Simulation summary

formula, symmetry, case, functional, remark, formation enthalpy [eV per atom], measured
NaCuAl2O4, "R-3m, No. 166", "superlattice, 2/2 stacking", PBEsol, -, -2.25, -
NaRhS2, "R-3m, No. 166", -, PET-OMat-S (machine-learned potential), -, -0.56, -
TiIrRhCu, "F-43m, No. 216", -, PET-OMAD-S (machine-learned potential), -, -0.51, -
La2S2Se, Immm, -, PET-OMat-S+D3(BJ) (machine-learned potential), -, -2.15, -
In4GaAsSb4, "R3m, No. 160", -, PET-MAD-S 1.6 (machine-learned potential), -, -0.24, -
YHf2N3, "P-3m1, No. 164", -, rev-vdW-DF2, -, -1.99, -
BaLaN4, C2, -, LDA, doubtful: it includes the strain energy of another functional's geometry, -1.02, -
MgAuPd2, "P4/mmm, No. 123", -, rSCAN, doubtful: it includes the strain energy of another functional's geometry, -0.55, -
InGaAlBAs4, I-4, -, optB88-vdW, doubtful: it includes the strain energy of another functional's geometry, -0.19, -
Ag2AlGaS4, I-4, -, PET-OMAD-S (machine-learned potential), -, -0.64, -
YMn2Ga2C, "P4/mmm, No. 123", -, PBEsol, -, -0.46, -
ZrNi4Sn, F-43m, -, LDA, -, -0.45, -
D022 TaPt3, "I4/mmm, No. 139", -, HSE06, -, -0.88, -
BaSrSc4S4Se4, "C222, No. 21", -, r²SCAN, -, -2.04, -
In2GaN2As, "P3m1, No. 156", -, PET-OMat-S (machine-learned potential), -, -0.03, -
TaAgAl, "Imma, No. 74", -, HSE06, -, 0.00, -
CaBe3, "P6_3/mmc, No. 194", -, r²SCAN, -, 0.22, -
Li6AsP, P-6m2, -, PBEsol, -, -0.71, -
La10CuAu, "I4/mmm, No. 139", -, PBEsol, -, -0.13, -
KNa2Ag3SbP, "R3m, No. 160", -, PET-OMAD-S (machine-learned potential), -, -0.28, -
Mg2HgTe3, Cc, -, PET-OMAD-S (machine-learned potential), -, -0.58, -
HfAs2, "P4/nmm, No. 129", -, PBEsol, -, -0.79, -
LaCuO2, "P6_3/mmc, No. 194", -, r²SCAN, -, -2.50, -
zinc-blende SiGe, -, -, r²SCAN, -, 0.02, -
SrPd2Au4, I4/mmm, -, r²SCAN+SOC, -, -0.46, -
Rb3AuI2, "Immm, No. 71", -, PBEsol, -, -1.10, -
LaRhGa6, "P4/mmm, No. 123", -, r²SCAN, -, -0.61, -
H6O2ICl, "R3m, No. 160", -, r²SCAN+rVV10, -, -0.87, -
TaRuC, "P-62m, No. 189", -, MS0, -, 0.17, -
Gd2S3-type Sc2O3, -, -, r²SCAN+D3(BJ)-ATM, doubtful: it includes the strain energy of another functional's geometry, -3.77, "Sc2O3 (C-type (bcc), Ia-3): formation enthalpy = -1909 kJ/mol, or -3.957 eV/atom (298.15 K)"
LaY5Sc2O12, "P1, No. 1", -, r²SCAN, -, -3.85, -
Cd3Zn2STe4, Imm2, -, r²SCAN+SOC, doubtful: it includes the strain energy of another functional's geometry, -0.59, -